* Rb2ScInBr6 [R-3]: PBEsol (remark: doubtful) conduction-band effective mass 0.99 m₀
* ordered AlAs0.5Sb0.5 [I-42d]: PBEsol (remark: doubtful) conduction-band effective mass 0.32 m₀
* ordered GeS0.5Se0.25Te0.25 [Cm]: HLE16 conduction-band effective mass 0.20 m₀
* PtSBr2 [P21/m]: rVV10 conduction-band effective mass 0.61 m₀
* ordered Cs0.5Rb0.5PbF3 [Pm]: WC (remark: doubtful) conduction-band effective mass 1.03 m₀
* ordered Cs0.5Rb0.5PF4 [C2]: LDA conduction-band effective mass 1.59 m₀
* Cs2KCoH6 [Fm-3m]: LDA (remark: doubtful) conduction-band effective mass 1.12 m₀
* LiGeP [P3m1]: vdW-DF3-opt1 conduction-band effective mass 0.37 m₀
* ordered MgSnP0.5As1.5 [C2]: optB86b-vdW conduction-band effective mass 0.07 m₀
* K2YBiSe4 [P2/m]: PBEsol (remark: doubtful) conduction-band effective mass 0.32 m₀
* Ba4MgTe5 [I4/mmm]: BLYP conduction-band effective mass 0.43 m₀
* ordered Zn0.25Cd0.75S0.25Te0.75 [P3m1]: r²SCAN conduction-band effective mass 0.12 m₀